With r²SCAN+U+rVV10 shifted to the HSE06 gap, we obtain for VRb3Br6 (P2_1/c) an onset of direct absorption at 1 per μm of 2.96 eV, a computed onset above band gap of 0.07 eV, an onset of direct absorption at 10 per μm of 3.62 eV, a direct absorption at 589 nm of 0.00 per μm and an efficiency of an ideal solar cell 0.5 μm thick by direct absorption of 3.4 %.

With r²SCAN, we obtain for Al4AuNiY2 (Amm2) a shear modulus of 60.7 GPa, a Young's modulus of 151 GPa, a Poisson ratio of 0.24, a density of 6.04 g/cm³, a hydrostatic bulk modulus of 93.8 GPa and a universal anisotropy index of 0.74.

With r²SCAN, we obtain for SnAu5Ca6 (Immm) a wavelength (dip in reflectance) of 460 nm and a reflectance (dip in reflectance) of 30 %.

Calculations on recoil-free γ-ray resonance absorption by antimony-121 in Sn3Ba2Sb6 (Pnma) with r²SCAN+rVV10 yield a mean isomer shift against InSb of -0.97 mm/s.